Calculated properties

According to r²SCAN with HSE06 band edges, Bi on Al's site in Al7BN8 (Cm) (an ordered alloy, on the 4b site with 4 N neighbours at a mean 1.88 Å, in the growth that favours it most, with chemical potentials relative to the elements of 0 eV for Bi and -2.23 eV for Al) (remark: the host itself is unstable; the chemical potentials are unsure; not checked against measurements) has an energy of defect formation with the Fermi level at the gap centre of 4.97 eV.
According to HSE06-D3(BJ) on r²SCAN+rVV10 geometries, one He atom on free-standing pristine monolayer 1H-MoTe2 (at the transition state for passing through) has a largest absolute site moment pointing against the main moment, in its PAW sphere of 0.86 Bohr magnetons, a max. local moment magnitude (PAW sphere) of 0.86 Bohr magnetons and a theoretical Γ-point band gap (63-atom sheet supercell) of 1.22 eV.
At the r²SCAN+rVV10 level, the band of the O-H stretch of weakly hydrogen-bonded OH bonded to two Zn (one mode per cell) at the reacting site after the step O-H* + O-MoO2Cl* → (O)2MoO2* + HCl (earlier: MoO2Cl2 binds at O-H and loses Cl as HCl) on amorphous InGaZnO4 with 6.9 OH/nm² (cell area 1.2 nm²) (remark: one small patch, and a learned potential made the glass; the product may have lower forms) shows a mean length of the bonds involved in the stretch of 0.963 Å, a k∥ (Cartesian, interatomic, along the bond) of 49.2 eV/Å² and a length of the H···O hydrogen bond of 2.50 Å.
According to LAK on r²SCAN geometries, an O atom (bonded to 3 In and 1 Ga; to 2 In and 1 Ga without the defect; 3.76 Å from the defect) at interstitial H (charge -1; as a hydroxyl; nearest metals Ga at 2.3 Å, Zn at 2.5 Å, In at 2.6 Å, Ga at 3.1 Å and In at 3.1 Å) in amorphous In-Ga-Zn oxide (In:Ga:Zn = 2:3:1) (remark: such values missed their lab check; a learned potential made the glass; metals trap two of the electrons, and in HSE06 such forms are almost never as stable as charge +1; includes a lasting rearrangement of the glass) has an oxygen-17 quadrupolar coupling C_Q of 2.80 MHz.
According to rev-vdW-DF2//r²SCAN+rVV10, the etch step *Ga + *OH + HBr(g) → *Ga-Br + H2O(g) (HBr turning OH into H2O) on GaN(0001) with three OH and one H2O per four top-layer Ga atoms, one on each (1.05 nm² surface cell) (remark: not checked against measurements; the polar slab has an unscreened field; the surface is metastable, as it has a lower form) has a ΔE (separated reactants → separated products, best site) of -0.63 eV.
At the ωB97M-V/C-PCM//B3LYP-D4 level, the aqueous reaction of the OH⁻ ion with GeF3-NHGe(OH)3 (a model cluster for the oxidised surface of germanium nitride) that breaks the Ge–N bond (with 3 extra explicit water molecules and 1 M etchant, via an associative route other than the lowest route identified) (remark: this method missed its lab check; rough, as a constrained structure stands in for a saddle) shows a Gibbs energy of activation at 25 °C taken as the largest increase from the reactants or any preceding minimum of 43.0 kJ mol⁻¹.
At the LAK on r²SCAN geometries level, In_Mg-doped MgZnO2 (Pmc21) at 12.5% site fraction, 2.6×10²¹ In/cm³ (chemically ordered alloy, periodic neutral impurities, r2SCAN lattice of the undoped host, spin-orbit coupling neglected) (remark: not checked against measurements) shows a VBM shift upon doping, with host-core alignment of -0.071 eV, a Bloch spectral weight of the VB edge of 97 %, an In-projected weight of the valence-band edge of 0.5 %, an EC(doped) − EC(undoped) with the host cores aligned of -0.484 eV, a Bloch spectral weight of the CB edge of 93 % and an In-projected weight of the conduction-band edge of 17 %.
At the HSE level, a complex of a Li-for-Mg substitution and a Li-for-Mg substitution in periclase (magnesium oxide) (charge -1, spin 1/2, about C2v symmetry, nucleus: Mg with 6 O at 2.07 to 2.13 Å, 2.13 Å from the atom with the most spin, mean of 2 alike) (remark: HSE06, which gave the structure, may spread the hole too far; the isotropic part lacks core polarization) shows a ²⁵Mg principal hyperfine coupling constant of smallest magnitude of 1.65 MHz, a principal value of A(²⁵Mg) with the second-largest magnitude of 2.34 MHz and a ²⁵Mg principal hyperfine coupling constant of largest magnitude of 2.35 MHz.
At the DD-r²SCAN level, a complex of a Si-site vacancy and a P-for-Si substitution in low quartz (silica) (total spin moment of 0 μB in the -1 charge state and 1 μB in the -2 charge state) (remark: a lower electronic state was found; one charge is never the lowest (negative U); such values missed their lab check) shows an E_rel (q = -1, from the q = -2 geometry) of 5.08 eV and an E_rel (q = -2, from the q = -1 geometry) of 4.67 eV.
At the GGA-PBEsol level, the band of the Ge-O stretch of O bonded to Ge and Mo (mixed with the Mo-O stretch of O bonded to Ge and Mo; one mode per cell) at the reacting site after the step O-H* + MoO2Cl2 → O-MoO2Cl* + HCl on Ge(100)-(2×1) surface made up of H–Ge–Ge–OH dimers with all OH groups on one side of the row (cell area 1.3 nm²) (remark: not checked against measurements; the product may have lower forms) shows a surface-normal component of the infrared intensity per cell of 0.6 km/mol.
At the HSE level, an O vacancy holding one H in amorphous In-Sb oxide (In:Sb = 5:1) (remark: a learned potential made the glass; not checked against measurements; the RPA puts such levels lower in energy; some of its traps are shallow in r2SCAN, and may ionise in a larger cell) shows a standard deviation of the ε(+1/-1) transition level across defect sites of 0.11 eV and a site-to-site standard deviation of the +1/-1 thermodynamic transition level, allowing any energy-lowering hop in each charge state of 0.17 eV.
According to r²SCAN, a Ga atom (with a share of the trapped electrons; neighbours O at 1.81, 1.88 and 1.89 Å; nearest metal Zn at 2.70 Å; 3.35 Å from the defect) at interstitial H (charge -1; as a hydroxyl; nearest metals Zn at 2.2 Å, Zn at 2.4 Å, Zn at 2.5 Å, In at 3.0 Å and In at 3.1 Å) in amorphous phase of In-Ga-Zn-O with 3:2:1 cation stoichiometry (remark: a learned potential made the glass; the structure isn't a minimum in HSE06; it may ionize in a larger cell; metals trap two of the electrons, and in HSE06 such forms are almost never as stable as charge +1) has a gain ΔNs in sphere-integrated s-state occupation, referenced to the same atom in the defect-free system of 0.05.
At the r²SCAN level, a Ga atom (bonded to 4 O; 2.75 Å from the defect) at interstitial H (charge +1; as a hydroxyl; nearest metals Zn at 2.3 Å, Zn at 2.4 Å, Zn at 2.5 Å, Ga at 2.8 Å and Zn at 2.8 Å) in amorphous phase of In-Ga-Zn-O with 1:3:6 cation stoichiometry (remark: not checked against measurements; a learned potential made the glass; without the cell's charged background, about 0.2 eV higher per unit of positive charge; with the core hole its sign may differ) shows a ΔEB(Ga 1s, initial state) with respect to the pristine-film Ga average of 0.26 eV and an initial-state Ga 1s core-level shift (CLS) from the same atom's binding energy in the pristine structure of 0.17 eV.
At the r²SCAN level, in-plane diffusion of O in the Σ3 (112)/[1-10] symmetric tilt GB of BCC Ta (remark: this method missed its lab check) shows an oxygen interstitial migration energy in the [1-10] direction of 1.49 eV and an oxygen interstitial migration energy in the [11-1] direction of 1.46 eV.
According to GGA-PBEsol, diffusion of the Al self-interstitial along the coincidence interface of NiAl(110) with Ta-terminated WC-type TaN(0001) (13:20 coincidence cell, rotation angle 16.1°, TaN strained by 1.5% and -0.6%) (remark: the same calculation in r2SCAN missed its lab check; an idealized interface; a path might leave an antisite behind; the defect's lowest form includes an antisite, and might come apart) has a lowest-direction migration energy relative to bulk of 1.36 eV and a migration barrier in the easiest direction minus the bulk's, plus the segregation energy of -2.13 eV.
At the rev-vdW-DF2 level, the sublimation Ho(O2CtBu)3(s) → Ho(O2CtBu)3(g) (chain structure, space group P63/m, an ordered model of a disordered crystal) (remark: this method missed its lab check on differences between like compounds; probably too high, as the crystal has no thermal expansion or disorder; the volume may be wrong, to judge by measurements; a very soft mode may overstate the entropy and pressure) shows an entropy of sublimation at 298 K and 1 bar of 310 J/(mol K).
According to HSE, a complex of a Ti-for-Si substitution and a Mg-for-Si substitution in β-silicon nitride (total spin moment of 1 μB in the -1 charge state and 0 μB in the -2 charge state) (remark: such values missed their lab check) has an effective vibrational energy ħΩ of the charge -1 state along the -1/-2 configuration coordinate of 65 meV, an E_rel (q = -2, from the q = -1 geometry) of 0.91 eV, a Huang–Rhys factor in charge state -2, starting from the geometry of charge state -1 of 11, an effective vibrational energy ħΩ of the charge -2 state along the -1/-2 configuration coordinate of 75 meV and a 0 K emission peak width (FWHM) for capture of a CBM electron by the -1 charge state of 0.67 eV.
According to CCSD(T) with a fixed core hole on r²SCAN+rVV10 geometries, an O atom (bonded to N; one of 2 alike) of gaseous nitric acid (HNO3) (isolated gas-phase molecule) has a ΔBE(O 1s) vs. gas-phase H2O (reference O bonded to 2 H) of 0.63 eV.
According to RPBE, C diffusion along the Σ3 (110) twist grain boundary in bcc Mo (remark: the same calculation in r2SCAN missed its lab check) has a segregation energy from the Mo lattice interior, most stable bulk site as reference (negative = stable segregation) of -1.17 eV.
At the HSE level, Te on Se's site in orthorhombic Sb2Se3 (Pnma) (on the 4c site with 3 Sb neighbours at a mean 2.87 Å, with the pure elements as reservoirs) (remark: not checked against measurements) shows an energy of defect formation with the Fermi level at the gap centre of 0.40 eV, a ground-state defect charge for EF − EV = Eg/2 of 0.00 e, a charge-state +2 formation energy (EF at the VB maximum) of -0.20 eV and a charge-state 0 formation energy (EF at the VB maximum) of 0.40 eV.
At the r²SCAN level, an O atom (bonded to 3 In; 3.51 Å from the defect) at an O vacancy with one H 4.4 Å away (charge +1; as H on metal; the missing O was bonded to 1 In and 2 Ga; the metals nearest to the vacant site are Ga at 2.1 Å, Ga at 2.5 Å, In at 2.7 Å, In at 3.1 Å and Ga at 3.2 Å) in amorphous oxide of In and Ga in the atomic ratio 2:1 (remark: such values missed their lab check; a learned potential made the glass) shows an oxygen-17 quadrupolar coupling C_Q of 6.04 MHz and an EFG asymmetry parameter η of 0.61.
According to HISS, a near-interface V_Ga for SiO2 on polar-face Al0.25Ga0.75N (0.8 Å into the Al0.25Ga0.75N from interface 1, the metal face, (0001), of Al0.25Ga0.75N against SiO2, at a site bonded to 3 N + 1 O) (remark: one site in one model; the defect moves or rebonds away from this site; includes a wider rearrangement of the stack; not converged with the cell's size; the same calculation in HSE06 missed its lab check) has a U_eff = E(q+1) + E(q−1) − 2E(q) at q = +3 of 1.83 eV and a U_eff = E(q+1) + E(q−1) − 2E(q) at q = +2 of 0.30 eV.
According to RPBE on rescaled r²SCAN geometries, an unsupported 1.07-nm-thick nanosheet with (100) faces, made of copper (Fm-3m, cubic) (thickness: 6 atomic layers, top-side adsorbate: ordered Cl at 7.8 atoms/nm², temperature: 300 K, transport direction: [001]) (remark: not checked against measurements) has a width-normalized ballistic conductance at ΔEF = -0.2 eV of 10.5 G₀/nm, a width-normalized ballistic conductance at ΔEF = -0.1 eV of 9.21 G₀/nm, a width-normalized ballistic conductance at ΔEF = +0.1 eV of 10.9 G₀/nm and a width-normalized ballistic conductance at ΔEF = +0.2 eV of 12.2 G₀/nm.
At the rev-vdW-DF2 level, decomposition of adsorbed NH2NH to adsorbed NH2 and adsorbed NH on the Rh(100) surface (remark: this method missed its lab check) shows an Ea from the adsorbed reactant of 0.54 eV.
According to ωB97M-V/SMD//B3LYP-D4, Si–N bond cleavage in the silicon nitride cluster model Si(NH2)2(OH)-NH2 by HF with HCl in aqueous solution (1 M pre-complexed etchant, +3 explicit H2O, associative route) (remark: this method missed its lab check; ωB97M-V's Si-N barriers are far below those from measured etch rates) has a gas-phase electronic contribution to the activation free energy at 25 °C of -30.4 kJ mol⁻¹, a continuum solvation correction ΔΔG_solv to the free-energy barrier at 25 °C of 76.6 kJ mol⁻¹, a vibrational zero-point term in the activation Gibbs energy at T = 25 °C of -8.3 kJ mol⁻¹, a thermal enthalpy part of the Gibbs energy barrier at 25 °C of 0.9 kJ mol⁻¹ and an entropy term (-TΔS) of the free energy barrier at 25 °C of -2.5 kJ mol⁻¹.
According to r²SCAN, an O atom (bonded to 1 In and 2 Ga; 3.55 Å from the defect) at an O vacancy (charge +2; the missing O was bonded to 1 In and 2 Ga; nearest metals Ga at 2.1 Å, Ga at 2.2 Å, In at 2.8 Å, In at 3.4 Å and In at 3.5 Å) in amorphous phase of In-Ga-Zn-O with 3:1:1 cation stoichiometry (remark: such values missed their lab check; a learned potential made the glass) has an oxygen-17 quadrupolar coupling C_Q of 5.39 MHz and an EFG asymmetry parameter η of 0.42.
According to RPBE//r²SCAN+rVV10, the reaction Si3H8(g) → Si3H7* + H* (dissociative adsorption) at the two atoms of one dimer (bare Si and bare Si) on otherwise Cl-covered Si(001)-2×1 (2.36 nm² cell) (remark: not checked against measurements) has an E_ads before reaction (negative = bound) of 0.18 eV and an energy of reaction from isolated reactants to product of -1.55 eV.
At the PBEsol with a finer k-mesh on r²SCAN+rVV10 geometries level, an MFM capacitor at V = 0 (film: Pca21 Hf0.5Zr0.5O2 (001), both electrodes: Mo (110)) (film: ordered alloy of 8 cation planes, biaxial strain: -2%, electrodes: bcc Mo strained to the film, interfaces: abrupt, single domain, P reference: cubic fluorite) (remark: the same calculation in r2SCAN+rVV10 missed its lab check; includes any change in the interface's bonding) shows an electron barrier change ΔΦn upon polarization switching (away from the electrode minus toward it) of -0.22 eV.
According to r²SCAN on HSE06 geometries, a Co-for-Ga substitution in zinc-blende gallium arsenide (charge -1, spin 3/2, about Td symmetry, nucleus: As with 4 Ga at 2.45 to 2.46 Å, 6.18 Å from the atom with the most spin, mean of 12 alike) has a CQ(⁷⁵As) of -6.50 MHz and a Voronoi spin population of the atom of 0.011 electrons.
According to RPBE, an O vacancy near the interface of SiO2 on polar GaN surfaces (3.0 Å into the amorphous SiO2 from interface 1, the Ga face, (0001), of GaN against SiO2, total charge 0, reaction: among the atoms of Si-Si + a free H atom, a step that breaks Ga-O and forms Si-H) (remark: one path at one site in one model; a more direct path may be much lower; a doubtful saddle; no saddle lies above both ends; not checked against measurements) has a transition-state energy referenced to the bare neutral site and an isolated H atom of -0.81 eV.
At the HSE level, O_i close to the Si(001)–Al2O3 boundary (1.9 Å into the Si from interface 2, the lower (001) face of Si against Al2O3, bonded to 2 Si at charge 0, bonded to 2 Si at charge -2, Fermi level at the VBM of Si, against O2 molecules) (remark: one site in one model; not checked against measurements) shows a ΔEf, charge state 0 of -3.12 eV.
At the rev-vdW-DF2 level, the band of the antisymmetric Mo-Cl stretch of Cl bonded to Co and Mo (one mode per cell) at the reacting site after the step MoOCl4 → MoOCl3* + Cl* on Co(0001) (clean) (cell area 0.8 nm²) (remark: the product may have lower forms) shows a mean length of the bonds involved in the stretch of 2.366 Å.